First-principles data

r2SCAN gives the (001) Tl3Mo15Se19 surface (P2_1/m) a r²SCAN adsorption energy of H of -0.18 eV.

r2SCAN predicts that Lu3In (P6_3/mmc) has a modulus of elasticity in shear of 35 GPa and an elastic modulus of 87 GPa.

HSE06 gives Ag2MgGeTe4 (I-4) a ΔEf of -0.38 eV per atom.

HSE06 predicts that CaZn2N2 (P-3m1) has a Nv*K* for holes (HSE06) of 2.4, a hole mass mh along the lowest-mass direction with the HSE06 hybrid functional of 0.57 mₑ, a largest principal hole effective mass (HSE06) of 1.46 mₑ, a smallest HSE06-calculated vertical energy distance from the hole band to the next band near the VB edge of 0.00 eV, an assured p-type complexity factor at the HSE06 level of 2.4 and an assured HSE06 hole DOS effective mass of 1.30 mₑ.

r²SCAN, against HSE06's band edges predicts that Cl_i in X2-Sc2SiO5 has a defect donor level below the conduction band edge of 3.83 eV, an acceptor ionization energy of 2.59 eV and a trap depth of the deepest defect level, relative to the nearest band edge of 2.59 eV.

r2SCAN gives La2Ag3 (Cmcm) a crystallographic density Dx of 7.56 g cm⁻³, an energy relative to the most stable decomposition products of 17 meV per atom, an E_coh of 3.56 eV per atom and an electronic density of states at the Fermi level N(EF) of 0.90 per eV per atom.

r2SCAN predicts that dmitryivanovite (CaAl2O4) has a calculated bandgap of 5.27 eV.

r²SCAN+U (on a learned potential's structures, which DFT didn't relax again where its forces were small, with any size correction from that potential's own relaxations) predicts that CuCdF4 (I4/mcm) has an activation barrier for fluorine vacancy migration in three dimensions of 0.739 eV.

r2SCAN predicts that ZnMnAl4Se8 (P-4) has a bulk modulus of 42 GPa.

r²SCANh gives AgIr(SO4)2 (C2/m) a total magnetic moment per atom of 0.00 μB per atom.

r2SCAN predicts that Sc6AsS5 (C2/m) has a crystallographic density Dx of 3.85 g cm⁻³, an energy relative to the most stable decomposition products of 12 meV per atom, an E_coh of 5.51 eV per atom and an electronic density of states at the Fermi level N(EF) of 0.50 per eV per atom.

the study of adsorption in HSE06 (starting from r²SCAN's structures) predicts that the (130) Ti4GaC2 surface (Cmcm) has an E_ads(H) from HSE06 of -1.18 eV, an E_ads(N) from HSE06 of -2.49 eV and a difference in adsorption energies (H minus N) at the HSE06 level of 1.31 eV.

r²SCAN+rVV10 predicts that PdIn36Te17Se18 (P3m1) has a ΔEf of -0.51 eV per atom.

r2SCAN predicts that fluorite-type PtIn2 (no spin) has a crystallographic density Dx of 10.74 g cm⁻³, an E_coh of 4.09 eV per atom and an electronic density of states at the Fermi level N(EF) of 0.366 per eV per atom. In the lab, PtIn2 (damiaoite, Fm-3m) shows a density of 10.94 g/cm³.

r²SCAN+U gives Sr16Sc7ZrW8O48 (P1) an atomic volume of 13.1 Å³ per atom.

PBE0 predicts that Cs8Cd7In8RuF48 (Cm) has a calculated bandgap of 3.19 eV.

r2SCAN gives the (001) surface of Zr5Co4Ni (P4/mmm) (remark: on the Zr side of (001), with the saddle 0.66 eV below the gas) a r²SCAN barrier height Eb for dissociative chemisorption of gaseous H2O of 0.00 eV.

r2SCAN predicts that Sr15Sc32SnO64 (Fmm2) has an atomic volume of 12.6 Å³ per atom.

r²SCAN+rVV10 predicts that Ag2MgSnSe4 (I-42m) has a bulk modulus of 52 GPa.

r²SCAN+rVV10 gives the (100) Na2HgSnTe4 surface (I-4) a surface energy of 0.32 J m⁻².

r2SCAN gives Pd6PbBi (P4/mmm) (species: O2) an energy released on O2 uptake of 3.42 eV per molecule and a first-step gravimetric O2 capacity of 0.7 %.

a hydrogen-like model (on r²SCAN's band mass) predicts that Li_Be in ZnBeS2 (R3m) (remark: a hydrogen-like estimate) has a trap depth of the deepest defect level, relative to the nearest band edge of 0.16 eV and an acceptor ionization energy of 0.16 eV.

the study of a defect (r²SCAN+rVV10, against HSE06's band edges) predicts that H_i in Cu2MgSiS4 (Pmn2_1) has a ΔEf of the defect at midgap under optimal growth conditions for its formation of 1.71 eV.

r2SCAN predicts that TiVO4 (C2/m) has a ΔEf of -2.94 eV per atom.

r²SCANh gives Sr24W7PO48 (P-1) (remark: the magnetic order is undecided) a total magnetic moment per atom of 0.01 μB per atom.

HSE06 gives Ca3Al2O6 (P1) a calculated Eg^dir of 5.13 eV, a crystallographic density Dx of 2.95 g cm⁻³ and an energy relative to the most stable decomposition products of 56 meV per atom. Measurements on Ca3Al2O6 (phase not stated) find a density of 3.038 g/cm³ (298 K, cubic).

HSE06 predicts that Y16Zr15GeO56 (R-3m) has a calculated band gap with SOC of 4.40 eV.

r2SCAN predicts that LaMg6Sn2 (C2/m) has an atomic volume of 24.6 Å³ per atom.

r²SCAN+rVV10 gives BaPb3O4 (P-3m1) an atomic volume of 24.0 Å³ per atom.

r2SCAN predicts that the (001) surface of Ni12CuGe3 (P4/mmm) has a surface energy of 2.15 J m⁻².

r2SCAN predicts that HoIrGe (Pnma) (remark: 4f moments left out) has a total magnetic moment per atom of 0.00 μB per atom.

PBEsol predicts that the (221) L12 NbZn3 surface has a surface energy of 2.29 J m⁻².